Simulation summary

MnRh₄AuGa₂ (P4/mmm) by r²SCAN → resistivity–mean free path product along the worst axis 18.7 ×10⁻¹⁶ Ω m², current spin polarisation P 31 %